First-principles data

PBEsol+SOC gives intermetallic RuNiCoGa (space group F-43m, No. 216) a calculated band gap of 0.00 eV.
PBEsol+DMFT gives the copper oxide CuO (space group P4₂/mmc, No. 131) a calculated band gap of 2.29 eV.
PBEsol+DMFT gives the gadolinium nickel antimonide GdNiSb₂ (space group P4/nmm, No. 129) (remark: 4f levels left out) a calculated band gap of 0.00 eV.
PBEsol predicts that HfTiO4 (space group P-4m2) (on the lattice of HfSnO4) has a calculated band gap of 2.18 eV. As measured, HfTiO4 (orthorhombic, Pbcn) has an optical gap of 3.42 eV (film, annealed, indirect allowed transition, XPS Hf:Ti 0.38:0.62, optical absorption).
HSE06 predicts that Ba3AlO4F (space group I4/mcm) has a calculated band gap of 5.51 eV.
HSE06 predicts that GdSiO (space group C2/m, No. 12) has a calculated band gap of 1.09 eV.
HSE06 predicts that CdHg3Zn4Se8 (space group P3m1) has a calculated band gap of 0.69 eV.
AM05 gives BiPSe3 (space group P21/m) (on the lattice of BiAsSe3) a calculated band gap of 0.34 eV.